MnNiAs [P-62m] was studied in r2SCAN, where its density equals 7.62 g/cm^3, its E_compound − E_competing phases equals 17 meV/atom and its DOS at the Fermi level equals 0.36 per eV per atom.
Within r²SCAN+rVV10, ZnVO3F [Pmn21] is found to have a net magnetization of 0.0 μ_B/atom.
Within r2SCAN, Ca4Y7Bi4NbS8 [P3m1] is found to have a density of 5.53 g/cm^3, an E_compound − E_competing phases of 156 meV/atom, a cohesive energy (E_coh) of 4.92 eV per atom and a DOS at the Fermi level of 0.28 per eV per atom.
RbSbO3 [Pn-3] (spin polarization neglected) was studied in r²SCAN+rVV10, where its volume per atom equals 15 Å³/atom.
Within PBEsol, LiCu4O5 [I4/m] is found to have a heat of formation of -0.7 eV per atom.
Zr4SnB2N2 [P63mc] was studied in r2SCAN, where its net magnetization equals 0.0 μ_B/atom.
Within r2SCAN, wurtzite boron monoarsenide [P63mc] is found to have a heat of formation of -0.1 eV per atom.
Ca2ScTaO6 [R3] was studied in r2SCAN, where its density equals 5.36 g/cm^3, its E_compound − E_competing phases equals 20 meV/atom and its cohesive energy (E_coh) equals 6.78 eV per atom.